{"compound": "ScAuTe₂", "space_group": "R3m", "method": "MACE-MPA-0 (machine-learned potential)", "lowest optical phonon at the zone centre (negative if imaginary) [cm⁻¹]": 43.52}
{"compound": "Zn₂SnSiAs₄", "space_group": "I4̄2m", "system": "external pressure of 1.5 GPa", "method": "hybrid DFT (HSE06)", "lowest optical phonon at the zone centre (negative if imaginary) [cm⁻¹]": 69.57}
{"compound": "BaBi₂Te₄", "space_group": "R3̄m", "method": "r²SCAN+rVV10", "lowest optical phonon at the zone centre (negative if imaginary) [cm⁻¹]": 25.25}
{"compound": "Li₂ZnSiSe₂S₂", "space_group": "C2", "method": "DFT (r2SCAN)", "lowest optical phonon at the zone centre (negative if imaginary) [cm⁻¹]": 83.22, "mean electronic relative permittivity": 4.714, "long-wavelength refractive index (mean over directions)": 2.171}
{"compound": "Cu₂CaSiSe₄", "space_group": "I4̄2m", "method": "DFT (PBEsol)", "lowest optical phonon at the zone centre (negative if imaginary) [cm⁻¹]": 24.14}
{"compound": "NaAuTe", "space_group": "F4̄3m", "method": "DFT-LDA", "lowest optical phonon at the zone centre (negative if imaginary) [cm⁻¹]": 76.57}
{"compound": "Ga4AlAs3Sb2", "space_group": "R3m", "system": "+2.4% biaxial strain in the (10-10) plane, other dimensions held", "method": "DFT (r2SCAN)", "lowest optical phonon at the zone centre (negative if imaginary) [cm⁻¹]": 39.80}
{"compound": "AgTlTe", "space_group": "P6̄m2", "method": "MACE-MPA-0 (machine-learned potential)", "lowest optical phonon at the zone centre (negative if imaginary) [cm⁻¹]": 18.45}